Calculated properties

[HSE06 hybrid DFT] interstitial H near the interfaces of Hf₀.₅Zr₀.₅O₂ on an interfacial SiO₂ layer on Si(001), 1.7 Å into a-SiO₂ from interface 2 (first SiO₂-Hf₀.₅Zr₀.₅O₂ interface), bonded to 1 O for q = +1, to 2 Hf for q = -1 (remark: one site in one model; one charge is only metastable; its depth differs with its charge; this method missed its lab check): transition level above valence band of Si (0/-1) = -1.73 eV, transition level below conduction band of Si (0/-1) = 2.86 eV, transition level above valence band of amorphous SiO2 (0/-1) = 1.88 eV, transition level below conduction band of amorphous SiO2 (0/-1) = 5.60 eV, transition level above valence band of amorphous Hf0.5Zr0.5O2 (0/-1) = 1.37 eV, transition level below conduction band of amorphous Hf0.5Zr0.5O2 (0/-1) = 3.94 eV
[r2SCAN meta-GGA] single Si vacancy in the near-interface region of Si₂N₂O on (001)-oriented Si, 5.0 Å into the Si from interface 2, at a site bonded to 4 Si (remark: one site in one model; one charge is only metastable; a nearby site is lower; a lower state of another sort isn't counted; the carrier is trapped on other atoms nearby; the same calculation in HSE06 missed its lab check): transition level above valence band of Si (-1/-2) = 1.16 eV
[TASK] N_Si + H near the Si₄O₅N₂/Si(001) interface, in the silicon, 2.1 Å away from interface 1 (remark: one site in one model; one charge is only metastable; the passivant doesn't stay bonded at the defect; includes a wider rearrangement of the stack; the same calculation in HSE06 missed its lab check): transition level above valence band of Si (+1/0) = -1.12 eV
[TASK] O vacancy near the interface of HfO2/SiO2 on Si(001) (model 2), 2.6 Å into amorphous SiO₂ from interface 1, the upper Si(001) face against SiO₂ (remark: one site in one model; one charge is only metastable; the same calculation in HSE06 missed its lab check): transition level above valence band of Si (+2/+1) = -0.79 eV, transition level above valence band of Si (+2/0) = -1.10 eV, transition level above valence band of Si (+1/0) = -1.41 eV
[HISS] a regular Si-Si bond with added Cl near the interface of nitrided SiO2 on Si(001), 1.2 Å into the Si from interface 1 (remark: one site in one model; the same calculation in HSE06 missed its lab check): transition level above valence band of Si (+1/-1) = 0.74 eV
[r2SCAN meta-GGA] a Si vacancy near the interface of Si3N4 on Si(001), 5.4 Å into the Si from interface 1, at a site bonded to 4 Si (remark: one site in one model; one charge is only metastable; the same calculation in HSE06 missed its lab check): transition level above valence band of Si (+2/+1) = -0.30 eV, transition level above valence band of Si (+1/0) = -0.21 eV, transition level above valence band of Si (-1/-2) = 0.90 eV
[TASK] O interstitial close to the Si(001)/HfO₂ interface, 0.6 Å from interface 2 into the Si, lower (001) Si face in contact with HfO₂, 2×Si bonds for Q = +2, 2×Si bonds for Q = 0 (remark: one site in one model; one charge is only metastable; the same calculation in HSE06 missed its lab check): transition level above valence band of Si (+1/0) = -0.57 eV